Compound, Symmetry, System, Theory, Remark, Result
Sr4RuIrO8, C2/m, -, r2SCAN, -, DOS within ~0.4 eV of E_F 0.227 states/eV per atom; spin polarization near the Fermi level -48.49 %
W3PtS2Se6, P3m1, sheared by +4.5% between the [1-100] and [0001] axes, GFN1-xTB (tight binding), -, DOS within ~0.4 eV of E_F 0.216 states/eV per atom
CoPdSi4, R-3m, uniaxial [0001] strain of -3%, AM05, "doubtful: the average over energy may be far from the value at the Fermi level itself, and can even change the other way", DOS within ~0.4 eV of E_F 0.220 states/eV per atom
CoNi7Al8, Pmmm, -, BLYP, -, DOS within ~0.4 eV of E_F 0.461 states/eV per atom; spin polarization near the Fermi level -2.15 %; largest on-site spin moment 0.456 μ_B
HfTiSiGe, Pmma, -, r2SCAN, -, DOS within ~0.4 eV of E_F 0.490 states/eV per atom
Sb3B5As8, Pm, keeping the Al3B5As8 lattice, revTPSS, doubtful, DOS within ~0.4 eV of E_F 0.262 states/eV per atom
PtSSe, P3m1, -, LDA, -, DOS within ~0.4 eV of E_F 0.225 states/eV per atom
MoSn3S8, R-3m, -, PBE, -, DOS within ~0.4 eV of E_F 0.477 states/eV per atom
TiAl, Pmm2, -, PBE, -, DOS within ~0.4 eV of E_F 1.081 states/eV per atom; energy per atom referenced to the Pmmm atomic arrangement -32.47 meV per atom
WV3Se7Te, P3m1, -, vdW-DF2, -, DOS within ~0.4 eV of E_F 0.326 states/eV per atom; spin polarization near the Fermi level -27.19 %; largest on-site spin moment 1.075 μ_B
Zr5Si3, I4/mcm, -, optB88-vdW, -, DOS within ~0.4 eV of E_F 0.932 states/eV per atom
CrTiCN, Pmmm, +2.4% biaxial strain in the (001) plane, PBE, -, DOS within ~0.4 eV of E_F 0.227 states/eV per atom; largest on-site spin moment 2.303 μ_B; energy relative to the unstrained structure 18.48 meV per atom; ⟨σ_∥⟩ (tension positive) 12.53 GPa
W2Re2SSe7, Pm, uniaxial [100] strain of +1.2%, rVV10, -, DOS within ~0.4 eV of E_F 0.389 states/eV per atom; energy relative to the unstrained structure 1.018 meV per atom; stress along the uniaxial loading direction (positive for tension) 1.403 GPa
Li2Pd2PtSN8, C2/m, -, PBE, -, DOS within ~0.4 eV of E_F 0.569 states/eV per atom
PdSe2, Pa-3, uniaxial [001] strain of +2.4%, rev-vdW-DF2, -, DOS within ~0.4 eV of E_F 0.559 states/eV per atom; energy relative to the unstrained structure 0.918 meV per atom; stress along the uniaxial loading direction (positive for tension) 0.615 GPa
RuCoNi2Si8, R-3m, +1.2% biaxial strain in the (11-20) plane, PBE, -, DOS within ~0.4 eV of E_F 0.290 states/eV per atom; energy relative to the unstrained structure 2.848 meV per atom; ⟨σ_∥⟩ (tension positive) 2.677 GPa